First-principles data

At the PBEsol level, a (10-10) film of Y3Sb2Te (about 11 Å thick ({211} on the underlying cubic axes), with Lu for the outermost Y) shows a mean density of states in a window of roughly ±0.2 eV centred on E<sub>F</sub> of 0.623 states/eV per atom.